Compound, Symmetry, Theory, Formation enthalpy [eV atom⁻¹]
tetragonal CoAg₃Cu₂, "P4mm, No. 99", PET-OMat-S (machine-learned potential), 0.16